We ran PBEsol on HSE06 geometries on the complex formed by a hydrogen interstitial and a lanthanum dopant on a hafnium site in zircon-type hafnium silicate (charge +2, spin 1, about C1 symmetry, nucleus: O with 1 Si at 1.65 Å and 1 Hf at 2.09 Å, with the most spin) (remark: the defect's images may have set the spin's place) and found that its ¹⁷O hyperfine coupling (Axx + Ayy + Azz)/3 is -16.9 MHz, its ¹⁷O dipolar hyperfine coupling T (A∥ = a_iso + 2T) is -34.5 MHz, its ¹⁷O quadrupole coupling constant is -6.35 MHz and its net spin within the atom's Voronoi cell is 0.433 electrons. We ran PBEsol on HSE06 geometries on a mercury dopant on a silicon site in alpha-quartz silica (P3_221) (charge +1, spin 3/2, about C1 symmetry, nucleus: O with 1 Si at 1.67 Å, with the most spin, mean of 2 alike) (remark: a lower, rearranged state exists; the ground state is unsure) and found that its ¹⁷O hyperfine coupling (Axx + Ayy + Azz)/3 is -9.42 MHz, its ¹⁷O dipolar hyperfine coupling T (A∥ = a_iso + 2T) is -26.1 MHz, its ¹⁷O quadrupole coupling constant is -8.22 MHz and its net spin within the atom's Voronoi cell is 0.806 electrons. When Ba on Hf's site next to interstitial Cu in monoclinic HfO2 (P21/c) (charge 0, spin 1/2, about C1 symmetry, nucleus: O with 1 Cu at 1.91 Å, 2 Hf at 2.11 to 2.13 Å and 1 Ba at 2.55 Å, 1.91 Å from the atom with the most spin) is calculated with r2SCAN on HSE06 geometries (remark: in a test radical the isotropic part was over 25% off the all-electron value), the ¹⁷O hyperfine coupling (Axx + Ayy + Azz)/3 is -32.8 MHz and the ¹⁷O dipolar hyperfine coupling T (A∥ = a_iso + 2T) is -18.6 MHz. When C on O's site next to Ga on Al's site in alpha-Al2O3 (R-3c) (charge -1, spin 1/2, about C1 symmetry, nucleus: O with 4 Al at 1.86 to 1.94 Å, 2.87 Å from the atom with the most spin) is calculated with PBEsol on HSE06 geometries, the ¹⁷O hyperfine coupling (Axx + Ayy + Azz)/3 is -8.07 MHz, the ¹⁷O dipolar hyperfine coupling T (A∥ = a_iso + 2T) is -2.74 MHz, the ¹⁷O quadrupole coupling constant is 2.10 MHz and the net spin within the atom's Voronoi cell is 0.017 electrons. When the complex formed by a vacant oxygen site and an aluminum dopant on a germanium site in rutile germanium dioxide (P4_2/mnm) (charge 0, spin 1/2, about C2v symmetry, nucleus: O with 3 Ge at 1.87 to 1.93 Å, 1.87 Å from the atom with the most spin) is calculated with r2SCAN on HSE06 geometries (remark: this charge is never the stable one; in a test radical the isotropic part was over 25% off the all-electron value), the ¹⁷O hyperfine coupling (Axx + Ayy + Azz)/3 is -161 MHz and the ¹⁷O dipolar hyperfine coupling T (A∥ = a_iso + 2T) is -16.3 MHz. We ran r2SCAN on HSE06 geometries on the complex formed by interstitial gallium and a nitrogen dopant on an oxygen site in monoclinic gallium oxide (charge +1, spin 1/2, on the O site with 3 Ga at a mean 1.87 Å, about Cs symmetry, nucleus: O with 4 Ga at 1.95 to 2.06 Å, 1.95 Å from the atom with the most spin, mean of 2 alike) (remark: this charge is never the stable one; in a test radical the isotropic part was over 25% off the all-electron value) and found that its ¹⁷O hyperfine coupling (Axx + Ayy + Azz)/3 is -77.8 MHz and its ¹⁷O dipolar hyperfine coupling T (A∥ = a_iso + 2T) is -10.7 MHz. We ran PBEsol on HSE06 geometries on an iron dopant on an yttrium site in cubic yttrium oxide (Ia-3) (charge 0, spin 5/2, on the Y site with 6 O at a mean 2.28 Å, about S6 symmetry, nucleus: O with 1 Fe at 2.13 Å and 3 Y at 2.27 to 2.32 Å, 2.13 Å from the atom with the most spin, mean of 6 alike) and found that its ¹⁷O hyperfine coupling (Axx + Ayy + Azz)/3 is -9.00 MHz, its ¹⁷O dipolar hyperfine coupling T (A∥ = a_iso + 2T) is -2.12 MHz, its ¹⁷O quadrupole coupling constant is -2.14 MHz and its net spin within the atom's Voronoi cell is 0.135 electrons. When a technetium dopant on a tin site in cassiterite (tin dioxide) (charge +1, spin 1, about C2h symmetry, nucleus: O with 1 Tc at 1.95 Å and 2 Sn at 2.14 Å, 1.95 Å from the atom with the most spin, mean of 2 alike) is calculated with DD-PBE0 on HSE06 geometries, the ¹⁷O hyperfine coupling (Axx + Ayy + Azz)/3 is 2.72 MHz, the ¹⁷O dipolar hyperfine coupling T (A∥ = a_iso + 2T) is -3.42 MHz, the ¹⁷O quadrupole coupling constant is 3.54 MHz and the net spin within the atom's Voronoi cell is 0.006 electrons. We ran HSE06 hybrid DFT on the complex formed by a germanium dopant on a zirconium site and a gallium dopant on a zirconium site in monoclinic zirconia (charge 0, spin 1/2, about C1 symmetry, nucleus: O with 1 Ge at 1.88 Å and 1 Zr at 2.37 Å, with the most spin) (remark: a lower, rearranged state exists) and found that its ¹⁷O hyperfine coupling (Axx + Ayy + Azz)/3 is -74.4 MHz, its ¹⁷O dipolar hyperfine coupling T (A∥ = a_iso + 2T) is -94.5 MHz, its ¹⁷O quadrupole coupling constant is 10.0 MHz, its EFG asymmetry parameter η is 0.80, its net spin within the atom's Voronoi cell is 0.604 electrons and its s-projected spin magnetization within the atom's PAW sphere is 0.013 electrons. We ran DD-PBE0 on HSE06 geometries on Al on La's site next to interstitial H in hexagonal La2O3 (P-3m1) (charge 0, spin 1/2, about C1 symmetry, nucleus: O with 4 La at 2.33 to 2.39 Å, 2.39 Å from the atom with the most spin) (remark: this charge is never the stable one; the cell is far too small for this state) and found that its ¹⁷O hyperfine coupling (Axx + Ayy + Azz)/3 is -2.10 MHz, its ¹⁷O dipolar hyperfine coupling T (A∥ = a_iso + 2T) is -4.02 MHz, its ¹⁷O quadrupole coupling constant is 0.91 MHz and its net spin within the atom's Voronoi cell is 0.076 electrons. We ran r2SCAN on HSE06 geometries on the complex formed by a hydrogen interstitial and a tungsten dopant on a hafnium site in ordered Hf0.5Zr0.5O2 (Pc) (polar orthorhombic phase, Hf and Zr in alternate (001) planes, charge -2, spin 1/2, about C1 symmetry, nucleus: O with 1 Hf at 2.04 Å, 1 W at 2.06 Å, 1 Zr at 2.06 Å and 1 H at 2.20 Å, 2.06 Å from the atom with the most spin) (remark: in a test radical the isotropic part was over 25% off the all-electron value) and found that its ¹⁷O hyperfine coupling (Axx + Ayy + Azz)/3 is -2.27 MHz and its ¹⁷O dipolar hyperfine coupling T (A∥ = a_iso + 2T) is -5.64 MHz. When a sulfur dopant on an oxygen site in MgO (magnesium oxide) (Fm-3m) (charge +3, spin 1/2, about C1 symmetry, nucleus: O with 6 Mg at 2.09 to 2.18 Å, 3.14 Å from the atom with the most spin) is calculated with r2SCAN on HSE06 geometries (remark: this charge is never the stable one; in a test radical the isotropic part was over 25% off the all-electron value), the ¹⁷O hyperfine coupling (Axx + Ayy + Azz)/3 is -3.16 MHz and the ¹⁷O dipolar hyperfine coupling T (A∥ = a_iso + 2T) is -4.19 MHz. We ran PBEsol on HSE06 geometries on Mg on In's site next to Ti on In's site in bixbyite In2O3 (Ia-3) (charge +1, spin 1/2, on the In site with 6 O at a mean 2.18 Å and the In site with 6 O at a mean 2.19 Å, about C1 symmetry, nucleus: O with 1 Ti at 1.93 Å and 3 In at 2.32 to 2.48 Å, 2.25 Å from the atom with the most spin) (remark: a lower, rearranged state exists) and found that its ¹⁷O hyperfine coupling (Axx + Ayy + Azz)/3 is -32.5 MHz, its ¹⁷O dipolar hyperfine coupling T (A∥ = a_iso + 2T) is -49.4 MHz, its ¹⁷O quadrupole coupling constant is -3.96 MHz and its net spin within the atom's Voronoi cell is 0.320 electrons. When a nickel dopant on a titanium site in anatase titanium dioxide (charge -1, spin 1/2, about D2d symmetry, nucleus: O with 2 Ti at 1.86 to 1.93 Å and 1 Ni at 1.98 Å, 1.98 Å from the atom with the most spin, mean of 4 alike) is calculated with r2SCAN on HSE06 geometries (remark: in a test radical the isotropic part was over 25% off the all-electron value), the ¹⁷O hyperfine coupling (Axx + Ayy + Azz)/3 is -44.2 MHz and the ¹⁷O dipolar hyperfine coupling T (A∥ = a_iso + 2T) is -5.97 MHz. When Re on Zn's site in wurtzite ZnO (P63mc) (charge +3, spin 1, about C3v symmetry, nucleus: O with 1 Re at 1.86 Å and 3 Zn at 2.12 to 2.23 Å, 1.86 Å from the atom with the most spin, mean of 3 alike) is calculated with PBEsol on HSE06 geometries, the ¹⁷O hyperfine coupling (Axx + Ayy + Azz)/3 is -1.53 MHz, the ¹⁷O dipolar hyperfine coupling T (A∥ = a_iso + 2T) is -7.54 MHz, the ¹⁷O quadrupole coupling constant is 3.60 MHz and the net spin within the atom's Voronoi cell is 0.101 electrons.